Computed values

monoclinic La2Ni3Al9 (space group C2/c) by r2SCAN → states at the Fermi level 0.41 per eV per atom
triclinic La2ZnCrO6 (space group P-1) by r²SCAN with spin–orbit coupling → magnetic anisotropy constant 0.024 MJ/m³, magnetic anisotropy energy 0.018 meV per magnetic atom
MnV3O9 (space group C2/c) by r²SCAN+U → formation energy -2.25 eV per atom
Rb3LuP2 (space group Ibam) by r²SCAN+rVV10 → nearest neighbours (Lu–P) 2.69 Å, nearest neighbours (Rb–P) 3.40 Å
Yb2Co17 (space group P63/mmc) by r2SCAN → states at the Fermi level 0.99 per eV per atom
PuGa (space group Immm) by r2SCAN → colour CIELAB (L*) 79, colour CIELAB (a*) 2, colour CIELAB (b*) 4, colour CIELAB (C*) 4
InSbS4 (space group Imma) by r²SCAN shifted to the HSE06 gap → refractive index at 589 nm (along a) 2.89, refractive index at 589 nm (along b) 2.77, refractive index at 589 nm (along c) 2.93
BaCo2N2 (space group I4/mcm) by r2SCAN → reflectance (450 nm) 41 %, reflectance (550 nm) 43 %, reflectance (633 nm) 44 %, reflectance (650 nm) 43 %
orthorhombic HSO3F (fluorosulfonic acid) (space group P2_12_12_1) by r²SCAN+rVV10 → calculated least direct gap 7.04 eV
monoclinic La2Co2Sn (space group C2/c) by r2SCAN → mean Bader charge (La) 1.25 e, mean Bader charge (Co) -0.76 e, mean Bader charge (Sn) -0.97 e
rhombohedral Ra3Tc2O8 (space group R-3m) by r2SCAN → sizes of spin moments (with spin-orbit coupling, Tc) 0.87 μB
monoclinic CuAs3O8 (space group C2/m) by HSE06 → calculated band gap 0.97 eV
monoclinic ZnTeO4 (space group P2/c) by r2SCAN → electrons per atom (filled shells, O 2p) 5.1, band centre from the valence band top (filled shells, O 2p) -2.90 eV
rhombohedral Sc4ZrAl2 (space group R-3m) by r2SCAN → states at the Fermi level per eV per atom of its element (Sc 3d) 1.09, states at the Fermi level per eV per atom of its element (Zr 4d) 1.00, states at the Fermi level per eV per atom of its element (Al 3p) 0.21
tetragonal Sr2In7Sn (space group P-4m2) by r2SCAN → unscreened plasma energy of free electrons 4.75 eV, least unscreened plasma energy over polarisations 1.88 eV, lowest plasmon 10.91 eV, sunlight absorbed by an opaque piece 36 %, daylight through a 10 nm film 15 %, width of hyperbolic range 0.00 eV
orthorhombic Mg6Pd5As (space group Immm) by r2SCAN → electrons per atom (filled shells, Pd 4d) 9.7, band centre from the Fermi level (filled shells, Pd 4d) -3.12 eV, electrons per atom (filled shells, As 4s) 1.9, band centre from the Fermi level (filled shells, As 4s) -11.21 eV, electrons per atom (filled shells, As 4p) 4.5, band centre from the Fermi level (filled shells, As 4p) -3.66 eV
La2Ni4GaGe3 (space group P-4m2) by r2SCAN → calculated band gap 0.00 eV
filled skutterudite CaRu4Sb12 by r2SCAN → nearest neighbours (Ru–Sb) 2.63 Å, nearest neighbours (Ca–Sb) 3.52 Å
monoclinic Ag3Cr(PO4)2 (space group C2/m) by r²SCAN+U → electrons per atom (filled shells, O 2p) 5.1, band centre from the valence band top (filled shells, O 2p) -3.88 eV
trigonal Li2UI6 (space group P-31m) by r²SCAN+rVV10 → nearest neighbours (Li–I) 2.99 Å, nearest neighbours (U–I) 3.01 Å
monoclinic InV3O9 (space group C2/c) by r²SCAN shifted to the HSE06 gap → refractive index at 589 nm (along b) 1.99, refractive index at 589 nm (at 26° from a) 2.01, refractive index at 589 nm (at 62° from c) 2.01
trigonal RbInSiO4 (space group P31c) by r2SCAN → electron density of states mass 0.49 m_e, effective density of conduction states at 300 K 8.5e+18 per cm³, distance to the next conduction band 1.18 eV, hole mass 6.0 m_e, hole density of states mass 8.6 m_e, effective density of valence states at 300 K 6.3e+20 per cm³
tetragonal BaFeCoAs2 (space group I-4m2) by r2SCAN → density 6.43 g/cm³
trigonal Li2NpN2 (space group P-3m1) by r2SCAN → mean Bader charge (Li) 0.85 e, mean Bader charge (Np) 2.02 e, mean Bader charge (N) -1.87 e
monoclinic K3NdDy2Se6 (space group C2/m) by r²SCAN+rVV10 (remark: 4f levels left out) → calculated least direct gap 2.66 eV
tetragonal Ba7Bi3O2 (space group I4/mmm) by r²SCAN+rVV10 → mean Bader charge (Ba) 1.24 e, mean Bader charge (Bi) -1.89 e, mean Bader charge (O) -1.49 e
Mg2VF6 (space group P42/mnm) by HSE06 → sizes of the largest moments within atomic spheres (V) 2.28 μB
Ge3SCl4 (space group Cc) by r²SCAN with spin–orbit coupling → valence spin splitting 1 meV, conduction spin splitting 14 meV
LaNiPd2Ga4 (space group R-3m) by r2SCAN → quadrupole coupling size (Pd) 16.9 MHz, highest NQR line (Pd) 5.06 MHz
tetragonal Cs2PtI2Br4 (space group I4/mmm) by r²SCAN+rVV10 → hole mass (in the ab plane) 1.5 m_e, hole mass (along c) 0.78 m_e
Sr4Au5Zn2 (space group P2/m) by r2SCAN → width of hyperbolic range 0.00 eV, mean interband ε2 from 800 to 2500 nm 31
Ru2Rh4Pt3 (space group C2/m) by r2SCAN → electrons per atom (filled shells, Ru 4d) 7.1, band centre from the Fermi level (filled shells, Ru 4d) -3.29 eV, electrons per atom (filled shells, Rh 4d) 8.2, band centre from the Fermi level (filled shells, Rh 4d) -3.03 eV, electrons per atom (filled shells, Pt 5d) 8.8, band centre from the Fermi level (filled shells, Pt 5d) -4.07 eV